Calculations on substitutional zirconium on an tantalum site in a-Ta50Si20N30 (avg. over sites) with PBEsol on r²SCAN geometries (remark: not checked against measurements; a learned potential made the glass; some hops end in hardly any well; sites were chosen for an easy hop of the host's atom) yield a jump barrier into an adjacent tantalum vacancy of 1.28 eV. Calculations on substitutional palladium on an tantalum site in a-Ta50C25N25 (avg. over sites) with RPBE on r²SCAN geometries (remark: not checked against measurements; a learned potential made the glass; some hops end in hardly any well; sites were chosen for an easy hop of the host's atom) yield a jump barrier into an adjacent tantalum vacancy of 0.18 eV.